Calculated properties

DFT-HSE06 gives LuAu2GaS4 (I-4) a calculated min. direct gap of 1.786 eV.
DFT-PBEsol predicts that Ni2GeSi (Pmc2_1) (remark: without LO-TO splitting) has an ω_max(Γ) of 382 cm^-1.
PET-MAD-S 1.6 (machine-learned potential) predicts that BaMg2AsBi (P3m1) has a min. optical phonon freq. at Γ (imag. as negative) of 71.22 cm^-1, an average lattice thermal conductivity at room temperature of 2.768 W/mK, a lattice thermal conductivity perpendicular to the c axis at room temperature of 2.845 W/mK, a κ_ph ∥ c at room temperature of 2.615 W/mK and an orientation-averaged phonon thermal conductivity at room temperature for isotopically pure material of 2.781 W/mK.
DFT-PBEsol gives Cd4Zn2Se2Te3S (P1) ((100) plane strained biaxially by +2%, remaining dimensions unchanged) an E_strain of 7.853 meV per atom and a mean in-plane stress σ_∥ (positive = tensile) of 2.139 GPa.